Compound	Space group	System	Functional	K$_{0}$ [GPa]	observed
PtAu7In2	Cmmm	-	r²SCAN	146	-
monoclinic BiCo$_{2}$F$_{9}$	No. 5	-	r2SCAN+U	24	-
cubic V$_{6}$GaSi	No. 200	-	r²SCAN	193	-
orthorhombic rhodium vanadate (RhVO$_{4}$)	No. 65	-	PBE	237	-
orthorhombic lutetium oxide (Lu$_{2}$O$_{3}$)	No. 51	-	PBE	144	Lu2O3 (Ia-3): bulk modulus = 139 GPa (293 K)
cubic thorium monoxide (ThO)	No. 225	-	r²SCAN	173	-
Ti2MnCo	Fm-3m	no spin	r²SCAN	199	-
orthorhombic TaRhB	No. 62	-	PBE	280	-
cubic Li$_{2}$RhAl	No. 216	-	r²SCAN	87	-
hexagonal LuPdIn	No. 189	-	r²SCAN	101	-
BaB8C	P4/mmm	-	PBE	152	-
tetragonal Ni$_{3}$Zn$_{2}$Al	No. 123	-	PBE	150	-
cubic GdPt$_{7}$	No. 225	-	PBE	201	-
hexagonal Gd$_{2}$Re$_{2}$I	No. 194	-	r2SCAN+rVV10	72	-
hexagonal lithium borocarbide (LiBC)	No. 194	-	r²SCAN	159	-
M'-type gadolinium tantalate	-	-	r2SCAN+rVV10	165	-
monoclinic CsAlTiO$_{4}$	No. 12	-	r2SCAN+rVV10	43	-
YbCuGe	P63/mmc	-	r²SCAN	72	-
HfSiS	P4/nmm	-	PBE	132	-
orthorhombic ThIr	No. 63	-	r²SCAN	139	-
cubic BaPtTe	No. 198	-	r2SCAN+rVV10	59	-
trigonal AgTi$_{3}$Te$_{6}$	No. 162	-	r2SCAN+rVV10	42	-
cubic CaEr$_{2}$O$_{4}$	No. 227	-	r²SCAN	128	-
Ti5MoCu2	I4/mmm	-	PBE	130	-
orthorhombic EuPdAl$_{2}$	No. 63	-	r²SCAN	59	-
C15 ScCo$_{2}$	-	-	PBE	142	-
triclinic RbAlGe$_{3}$O$_{8}$	No. 2	-	r2SCAN+rVV10	112	-
hexagonal Pr$_{3}$MnBi$_{5}$	No. 193	-	r²SCAN	55	-
tetragonal LaNi$_{2}$P$_{2}$	No. 139	-	r²SCAN	102	-
hexagonal LiLuPb	No. 189	-	r²SCAN	54	-
rhombohedral K$_{2}$Ti(BO$_{3}$)$_{2}$	No. 166	-	r2SCAN+rVV10	97	-
tetragonal Ca$_{2}$Eu$_{3}$Br$_{4}$F$_{6}$	No. 107	-	r2SCAN+rVV10	46	-